We ran r²SCAN on monoclinic Ti$_{5}$KSe$_{8}$(20$\bar{1}$) (C2/m) (terminated by a half-occupied layer of K over Se) and found that its outer atoms move out from slab middle (K) is -0.49 Å.
When orthorhombic Ni$_{2}$CuAgF$_{8}$(010) (Cmmm) (terminated by F over F and AgCuNi$_{2}$F$_{4}$) is calculated with r²SCAN, the outer atoms move out from slab middle (F) is -0.05 Å.
When monoclinic Bi$_{2}$P$_{4}$O$_{13}$(110) (C2/c) (terminated by 2 O over Bi$_{2}$O$_{4}$) is calculated with r²SCAN, the outer atoms move out from slab middle (O) is 0.09 Å.
We ran r²SCAN on a (001)-oriented surface of RbSO₂F (P2₁/m, #11) (F-terminated, with S beneath) and found that its outer atoms move out from slab middle (F) is -0.21 Å.
When the (010) surface of Ca2B6O11 (P21/c) (ending in O over Ca, O and BO) is calculated with r²SCAN, the outer atoms move out from slab middle (O) is 0.10 Å.
We ran r²SCAN on the (001) surface of Sr2Cu(BO3)2 (P21/c) (ending in half a plane of Cu over O) and found that its outer atoms move out from slab middle (Cu) is -0.58 Å.
When the (001) surface of Ag2TeO4 (C2/c) (ending in half a plane of Ag over O) is calculated with r²SCAN, the outer atoms move out from slab middle (Ag) is -0.37 Å.
When the (112) surface of MgZnS2 (P-4m2) (ending in MgZnS2 over MgZnS2) is calculated with r²SCAN, the outer atoms move out from slab middle (S) is 0.10 Å, the outer atoms move out from slab middle (Zn) is -0.45 Å and the outer atoms move out from slab middle (Mg) is -0.33 Å.
When monoclinic CoY$_{3}$Si$_{3}$(20$\bar{1}$) (C2/m) (terminated by Y over Y and YSi) is calculated with r²SCAN, the outer atoms move out from slab middle (Y) is -0.16 Å.
We ran r²SCAN on the (110) surface of MgAl7 (Fm-3m) (ending in half a plane of Al over MgAl3) and found that its outer atoms move out from slab middle (Al) is -0.10 Å.
We ran r²SCAN on orthorhombic Zn$_{3}$Y(001) (Pnma) (terminated by Y over Zn) and found that its outer atoms move out from slab middle (Y) is -0.06 Å.
We ran r²SCAN on cubic AlNi$_{2}$O$_{4}$(100) (Fd$\bar{3}$m) (terminated by a half-occupied layer of Al over Ni$_{2}$O$_{4}$) and found that its outer atoms move out from slab middle (Al) is -1.27 Å.
When half-Heusler PtTiGe(110) (F$\bar{4}$3m) (terminated by PtTiGe over PtTiGe) is calculated with r²SCAN, the outer atoms move out from slab middle (Ti) is -0.04 Å, the outer atoms move out from slab middle (Pt) is -0.13 Å and the outer atoms move out from slab middle (Ge) is 0.04 Å.
We ran r²SCAN on the (110) surface of Sc2RuInC (P4/mmm) (ending in half a plane of Sc over RuInC) and found that its outer atoms move out from slab middle (Sc) is -0.10 Å.
When monoclinic Sc$_{3}$AsTe(10$\bar{1}$) (P2$_{1}$/m) (terminated by Te over Sc) is calculated with r²SCAN, the outer atoms move out from slab middle (Te) is -0.26 Å.
We ran r2SCAN+U on monoclinic Ga$_{2}$MnF$_{6}$(010) (C2/c) (terminated by 2 F over 2 F and 2 Ga) and found that its outer atoms move out from slab middle (F) is -0.85 Å.